DFT results

At the r2SCAN+rVV10 with HSE06 band edges level, I4/m Ti4O5(101) on C2/m As2Te3(100) (remark: this method failed a lab check: a barrier's change between two metals on one substrate) shows an electron barrier of 0.45 eV and a hole barrier of 0.21 eV. At the r2SCAN level, C49-TiSi2 on Ga2AsP(110) shows an interface energy of 0.91 J/m². According to r2SCAN+rVV10, AlAs(110) covered by TiAl3(112) (remark: this method failed a lab check: work of separation) has a work of separation of 1.40 J/m². At the HSE06 level, substitutional Bi on the Si site at the GaP/Si(001) interface (1.69×10¹⁴/cm²) shows an energy relative to the main interface site (in place of Si, in the interior of Si) of -0.04 eV, an energy relative to the main interface site (in place of Si, in the third atomic layer of Si) of 0.01 eV and an energy relative to the main interface site (in place of Si, in the second atomic layer of Si) of 0.00 eV. At the r2SCAN+rVV10 level, P63/mmc Dy(10-10) on P4/nmm Ba2OTe(001) (remark: this method failed a lab check: work of separation) shows a work of separation of 0.61 J/m². At the r2SCAN+rVV10 with HSE06 band edges level, a film of Ge(110) on AlGaAs2(112) [zincblende (110)], fit 2 (remark: not checked against measurements) shows a valence offset (film less substrate) of 0.93 eV and a conduction offset (film less substrate) of -0.15 eV. At the r2SCAN+rVV10 with HSE06 band edges level, the TaC(100)–monolayer BiOI interface (remark: this method failed a lab check: a barrier's change between two contacts, against spectra) shows a hole barrier of 2.647 eV. At the dielectric-dependent PBE0 level, the In0.6Ga0.4O1.5/GaN interface (remark: a learned potential made the glass) shows a calculated insulator gap of 3.169 eV. At the r2SCAN level, NiAs2 on SiGe(110) shows an interface energy of 0.83 J/m². At the r2SCAN+rVV10 level, RbSmSe2(10-14) covered by ZrSi(111) shows a shortest distance across of 2.79 Å and an interface dipole of 0.88 eV. According to r2SCAN+rVV10, Pnma Sb2Se3(100) on Pbam Bi2Al4O9(010) has a work of separation of 0.18 J/m², a shortest distance across of 3.14 Å and an interface dipole of 0.28 eV. At the r2SCAN with HSE06 band edges level, YRh2 on H-terminated diamond(001) (remark: this method failed its lab check) shows an electron barrier of 3.39 eV and a hole barrier of 1.91 eV. At the r2SCAN with HSE06 band edges level, V3Pd on c-BN(110) (remark: this method failed its lab check) shows an electron barrier of 3.26 eV and a hole barrier of 2.52 eV. At the r2SCAN+rVV10 with HSE06 band edges level, P63/mcm Ti5Si3(0001) on Fm-3m CeO2(111) (remark: this method failed a lab check: a barrier's change between two metals on one substrate) shows an electron barrier of 0.70 eV and a hole barrier of 2.77 eV. At the r2SCAN+rVV10 level, Re(0001) deposited on SrHfO3(001) shows a spacing of 1.62 Å. At the r2SCAN+rVV10 level, Pd(111) deposited on TiSi(210) (remark: this method failed its lab check) shows a work of separation of 4.13 J/m², a work of adhesion (at most twice the metal's surface energy) of 3.78 J/m² and a contact angle of 0 degrees. At the r2SCAN+rVV10 level, CuBSe2(101) covered by Ir2P(110) (remark: this method failed a lab check: work of separation) shows a work of separation of 1.93 J/m². According to r2SCAN+rVV10, MgSe(100) covered by trigonal Si3N4(10-10) has a work of separation of 1.32 J/m², a shortest distance across of 2.00 Å and an interface dipole of -0.50 eV. According to r2SCAN+rVV10, K(110) on TiB(101) (FeB structure) has a work of separation of 1.02 J/m², a work of adhesion (at most twice the metal's surface energy) of 0.26 J/m², a contact angle of 0 degrees and a spacing of 2.25 Å. At the r2SCAN level, Fe3Pt on GaN(0001) shows an interface energy of 1.60 J/m². According to r2SCAN, HfPd on HfSiO4 (remark: a learned potential made the glass) has a work function of the parted electrode of 3.637 eV and a unrelaxed work of separation of 2.139 J/m². According to HSE06+SOC, the In0.0625Ga0.9375P0.6875Sb0.3125–AlxGa1−xAs (x = 0.0625) heterointerface, pseudomorphic on Al0.3125Ga0.6875As(001) has an electron barrier from the first layer into the second of -0.338 eV, a hole barrier from the first layer into the second of 0.229 eV, a calculated first layer's gap of 1.476 eV and a calculated second layer's gap of 1.368 eV. According to HSE06+SOC, the In0.4375Al0.1875Ga0.375As–In0.3125Al0.6875As0.8125Sb0.1875 heterointerface, pseudomorphic on InP(001) has an electron barrier from the first layer into the second of 0.582 eV, a hole barrier from the first layer into the second of 0.001 eV, a calculated first layer's gap of 0.918 eV and a calculated second layer's gap of 1.501 eV. At the r2SCAN+rVV10 level, rhombohedral MoS2(0001) covered by YPd3(111) shows a shortest distance across of 2.51 Å and an interface dipole of -0.79 eV.